CaZnO2 (I41/amd); mBJ; theoretical direct gap E$_{g}$,dir 5.111 eV
zinc-blende indium monophosphide, +1.5% strain along [001], no Poisson relaxation; GW (G0W0@PBE); theoretical direct gap E$_{g}$,dir 1.165 eV; vs lab value: unstrained InP (sphalerite, F-43m): band gap = 1.35 eV (at Γ)